{"compound": "delta-Pd2Al3", "space_group": "P-3m1", "method": "rev-vdW-DF2", "volume [Å³/atom]": 16.1}